reaction Ru(C6H6)(tmm)* → Ru(CH2C(CH)CH2)(C6H6)* + H* on Ru(0001) precovered with 3.1 tmm per nm², 1.59 nm² cell, tmm: trimethylenemethane by rev-vdW-DF2 (remark: this method missed its lab check on clean surfaces' barriers; it binds differently on the clean surface) => change in transition-state energy from the clean surface, with both energies relative to the gas 2.73 eV
reaction Ir(EtCp)(chd)* → Ir(EtCp)* + chd* on Ir(111) precovered with 7.4 O per nm², 1.61 nm² cell, chd: 1,3-cyclohexadiene by r2SCAN+rVV10//rev-vdW-DF2 (remark: the same calculation in rev-vdW-DF2 missed its lab check on clean surfaces' barriers; the clean surface's value is doubtful; DFT didn't follow the whole path; it binds differently on the clean surface) => change in transition-state energy from the clean surface, with both energies relative to the gas 0.80 eV
hydrogen loss from adsorbed (CH3)3CNH2 ((CH3)3CNH2* → CH3C(CH2)(CH3)NH2* + H*) on the Rh(111) slab carrying 1.9 preadsorbed C5H4Me groups per nm², supercell area of 1.57 nm² by RPBE//rev-vdW-DF2 (remark: the clean surface's cell may differ in width) => change in transition-state energy from the clean surface, with both energies relative to the gas 0.72 eV